Calculated properties

formula; system; functional; remark; result
MgZnO₂(Pmc21):Ga_Zn 12.5%, 2.6×10²¹ cm⁻³; periodically doped ordered alloy, neutral impurities, r2SCAN cell parameters from before doping, excluding SOC; LAK on r2SCAN geometries; not checked against measurements; EF − E_CBM of the pure host at equal electron concentration with a homogeneous compensating background charge 1.561 eV
MgZnO2 (Pmc21) with In on 6.25% of the Zn sites (1.3×10²¹ cm⁻³); ordered alloy, periodic array of neutral dopants, at the undoped r2SCAN lattice, no spin-orbit coupling; HSE06 on r2SCAN geometries; not checked against measurements; EF − E_CBM of the pure host at equal electron concentration with a homogeneous compensating background charge 1.144 eV
GaN (space group P6_3mc) doped with 6.1×10²⁰ cm⁻³ of Cl replacing 1.39% of the N atoms; neutral dopants arranged periodically, fixed undoped r2SCAN cell, without spin-orbit interaction; TASK on r2SCAN geometries; not checked against measurements; EF − E_CBM of the pure host at equal electron concentration with a homogeneous compensating background charge 1.334 eV
cubic BN (F-43m) with S at 1.56% of the N positions and a dopant density of 1.3 × 10²¹ /cm³; neutral dopants arranged periodically, fixed undoped r2SCAN cell, without spin-orbit interaction; HSE06 on r2SCAN geometries; not checked against measurements; EF − E_CBM of the pure host at equal electron concentration with a homogeneous compensating background charge 0.505 eV
MgZnO₂(Pmc21):Ce_Zn 6.25%, 1.3×10²¹ cm⁻³; periodically doped ordered alloy, neutral impurities, r2SCAN cell parameters from before doping, excluding SOC; TASK on r2SCAN geometries; not checked against measurements; EF − E_CBM of the pure host at equal electron concentration with a homogeneous compensating background charge 1.032 eV
In_Zn-doped Zn₂SnO₄ (P₄₁₂₂) at 3.12% Zn-site occupancy, 7.7×10²⁰ cm⁻³; periodic neutral impurity centers of point group 2, first coordination shell of 6 O, pristine r2SCAN lattice vectors, non-SOC calculation; TASK on r2SCAN geometries; "not checked against measurements; another form is close in energy, and other methods may prefer it"; EF − E_CBM of the pure host at equal electron concentration with a homogeneous compensating background charge 0.893 eV
cubic BN (F-43m) with Ge on 6.25% of the B sites (5.3×10²¹ cm⁻³); periodic array of neutral dopants, at the undoped r2SCAN lattice, no spin-orbit coupling; TASK on r2SCAN geometries; not checked against measurements; "electron Fermi energy (EF − Ec) from the unperturbed host band structure at the same carrier concentration 1.193 eV; density of states at the Fermi energy for a rigid-band model of the pristine host with equal electron density 7.5e+21 per eV per cm³"
ZnO (space group P6_3mc) doped with 5.9×10²⁰ cm⁻³ of Sc replacing 1.39% of the Zn atoms; neutral dopants arranged periodically, fixed undoped r2SCAN cell, without spin-orbit interaction; DFT-r2SCAN; not checked against measurements; EF − E_CBM of the pure host at equal electron concentration with a homogeneous compensating background charge 0.872 eV
3C-SiC (F-43m) with Se on 3.12% of the C sites (1.5×10²¹ cm⁻³); periodic array of neutral dopants, at the undoped r2SCAN lattice, no spin-orbit coupling; TASK on r2SCAN geometries; "not checked against measurements; the Fermi level is uncertain"; Fermi level position with respect to the conduction band edge (EF − Ec) 0.765 eV
Zn₂SnO₄ (P₄₁₂₂) with 12.5% of the Zn sites occupied by Sb (3.1×10²¹ cm⁻³); periodic neutral impurity centers of point group 2, first coordination shell of 4 O, pristine r2SCAN lattice vectors, non-SOC calculation; TASK on r2SCAN geometries; not checked against measurements; "electron Fermi energy (EF − Ec) from the unperturbed host band structure at the same carrier concentration 1.801 eV; density of states at the Fermi energy for a rigid-band model of the pristine host with equal electron density 3.8e+21 per eV per cm³"
Si3Ge (P-4m2) with As on 1.04% of the Si sites (3.8×10²⁰ cm⁻³); ordered alloy, periodic array of neutral dopants, site beside 2 Si and 2 Ge, at the undoped r2SCAN lattice, site symmetry mm2, no spin-orbit coupling; LAK on r2SCAN geometries; "not checked against measurements; another form is close in energy, and other methods may prefer it; the sampled k-points may miss some valleys"; Fermi level position with respect to the conduction band edge (EF − Ec) 0.254 eV
Zn₂SnO₄ (P₄₁₂₂) with 12.5% of the Sn sites occupied by Ta (1.5×10²¹ cm⁻³); neutral dopants arranged periodically, fixed undoped r2SCAN cell, without spin-orbit interaction; HSE06 on r2SCAN geometries; not checked against measurements; Fermi level position with respect to the conduction band edge (EF − Ec) 1.341 eV
α-Ga₂O₃ (R-3c) doped with Nb on 6.25% of the Ga sites (2.6×10²¹ cm⁻³); neutral dopants arranged periodically, fixed undoped r2SCAN cell, without spin-orbit interaction; DFT-r2SCAN; "not checked against measurements; dopant states pin the Fermi level, so the carrier count is an estimate"; "electron Fermi energy (EF − Ec) from the unperturbed host band structure at the same carrier concentration 0.253 eV; density of states at the Fermi energy for a rigid-band model of the pristine host with equal electron density 5e+20 per eV per cm³"
GaP (F-43m) with 6.25% of the P atoms replaced by Te (1.5×10²¹ cm⁻³); neutral dopants arranged periodically, fixed undoped r2SCAN cell, without spin-orbit interaction; HSE06 on r2SCAN geometries; "not checked against measurements; the sampled k-points may miss some valleys"; Fermi level position with respect to the conduction band edge (EF − Ec) 0.436 eV
GaSb (F-43m) with Te replacing 3.12% of the Sb atoms (5.5×10²⁰ cm⁻³); non-SOC calculation, ordered array of charge-neutral dopants, undoped r2SCAN+rVV10 cell parameters; TASK on r2SCAN geometries; "not checked against measurements; the sampled k-points may miss some valleys"; Fermi level position with respect to the conduction band edge (EF − Ec) 0.532 eV
ZnSe (F-43m) with Cl replacing 1.56% of the Se atoms (3.4×10²⁰ cm⁻³); neutral dopants arranged periodically, fixed undoped r2SCAN cell, without spin-orbit interaction; LAK on r2SCAN geometries; not checked against measurements; EF − E_CBM of the pure host at equal electron concentration with a homogeneous compensating background charge 0.803 eV
cubic ZnS (F-43m) with Cl on 6.25% of the S sites (1.6×10²¹ cm⁻³); periodic array of neutral dopants, at the undoped r2SCAN lattice, no spin-orbit coupling; TASK on r2SCAN geometries; not checked against measurements; "electron Fermi energy (EF − Ec) from the unperturbed host band structure at the same carrier concentration 0.969 eV; density of states at the Fermi energy for a rigid-band model of the pristine host with equal electron density 9.6e+21 per eV per cm³"
SnO2 (P42/mnm) with Br on 1.04% of the O sites (5.7×10²⁰ cm⁻³); periodic array of neutral dopants, at the undoped r2SCAN lattice, site symmetry mm2, no spin-orbit coupling; DFT-r2SCAN; "not checked against measurements; another form is close in energy, and other methods may prefer it"; Fermi level position with respect to the conduction band edge (EF − Ec) 0.891 eV